Computed values

Formula  Symmetry  System  Theory  Remark  Substitution energy [eV]
ScGa2AlO6  R3  Sn substituting for Al, 1 in 4  LDA  doubtful: it includes the strain energy of another functional's geometry  6.1
HfZrCN  R3m  sodium replacing hafnium (Na(Hf)), sublattice concentration 1/7  PET-OMat-S (machine-learned potential)  -  4.0
TiGeSi  Fdd2  gallium replacing silicon (Ga(Si)), sublattice concentration 1/12  r²SCAN  doubtful: it includes the strain energy of another functional's geometry  0.2
PtSSe  P3m1  Ti substituting for Pt (next to 6 Se), 1 in 8  SevenNet-l3i5+D3(BJ) (machine-learned potential)  -  -2.3
PtPd2  P-3m1  gallium replacing platinum (Ga(Pt)), sublattice concentration 1/9  MACE-MPA-0 (machine-learned potential)  -  -1.7
RuCuAl4  R-3m  indium replacing aluminum (In(Al)) (10-fold site), sublattice concentration 1/16  PBE  doubtful: it includes the strain energy of another functional's geometry  1.0
Si3C2Ge  P21  phosphorus replacing germanium (P(Ge)), sublattice concentration 1/4  PET-OMat-S (machine-learned potential)  -  -0.6
theta-Al2Cu  I4/mcm  lithium replacing copper (Li(Cu)), sublattice concentration 1/8  MACE-MPA-0 (machine-learned potential)  -  0.5
HgZn3S2Te2  P3m1  iodine replacing tellurium (I(Te)) (site 1 of 4), sublattice concentration 1/12  PBEsol  -  0.4
Zr4Al2CN  P-3m1  phosphorus replacing carbon (P(C)), sublattice concentration 1/4  MACE-MPA-0 (machine-learned potential)  -  0.4
C  R-3m  Ga substituting for C, under +0.5% of biaxial strain in the (111) plane, 1 in 32  PBEsol  -  7.7
cubic SrTiO3  Pm-3m  Y substituting for Sr, 1 in 8  PW91  doubtful: it includes the strain energy of another functional's geometry  -0.1
Ag3Ga  Pm-3m  zinc replacing gallium (Zn(Ga)), sublattice concentration 1/8  MACE-MPA-0 (machine-learned potential)  -  -0.1
In3La3TlGa2  P3  Ge substituting for Ga (next to 3 In and 6 La), 1 in 6  PBE  -  -0.3
SnMoS4  P-6m2  phosphorus replacing sulfur (P(S)) (next to 3 Mo), sublattice concentration 1/16  LDA  doubtful: it includes the strain energy of another functional's geometry  1.3
ZrGe3Si2N8  Imm2  Sn substituting for Ge (6-fold site), 1 in 6  PET-OMat-S (machine-learned potential)  -  0.9
Ni4As3Se5  R3  aluminum replacing nickel (Al(Ni)) (next to 3 As and 3 Se), sublattice concentration 1/8  PBEsol  -  0.0
Mg2AsCl  P3m1  silicon replacing arsenic (Si(As)), biaxially strained by -1.2% in the ordered crystal's own (0001) plane, 1 out of 9  PBE+D3  doubtful: it includes the strain energy of another functional's geometry  2.3
cotunnite-type CaH2  Pnma  Sb substituting for Ca, 1 in 8  PBEsol  -  4.5
HfTa2C3  P-3m1  tungsten replacing tantalum (W(Ta)), sublattice concentration 1/8  PW91  doubtful: it includes the strain energy of another functional's geometry  1.6
CdZnW2O8  P2  niobium replacing tungsten (Nb(W)) (6-fold site), sublattice concentration 1/4  AM05  doubtful: it includes the strain energy of another functional's geometry  0.4
MnP-type nickel monosilicide  Pnma  aluminum replacing silicon (Al(Si)), sublattice concentration 1/16  PBE  -  -0.1
BAs  -  Ge substituting for As in a sheet, 1 in 16  r²SCAN  doubtful: it includes the strain energy of another functional's geometry  1.3
TaNbN2  P-6  C substituting for N (next to 2 Nb and 3 Ta), 1 in 18  PBE  doubtful: it includes the strain energy of another functional's geometry  1.5